LAK on r2SCAN geometries run on amorphous InGaZnO4 quenched at 3 K/ps, Zn atom (with a share of the trapped electrons; neighbours O at 2.01, 2.07 and 2.07 Å; nearest metal Ga at 2.40 Å; 1.41 Å from the defect) at an O vacancy with one H 3.6 Å away (charge -1; as H on metal; the missing O was bonded to 2 In and 1 Zn; the metals nearest to the vacant site are Zn at 1.4 Å, Ga at 1.5 Å, In at 2.4 Å, Zn at 2.9 Å and Zn at 3.5 Å) (remark: such values missed their lab check; a learned potential made the glass; metals trap two of the electrons, and in HSE06 such forms are almost never as stable as charge +1) finished: ⁶⁷Zn NMR quadrupolar coupling parameter C_Q = -25.3 MHz, asymmetry parameter η of the electric field gradient tensor = 0.51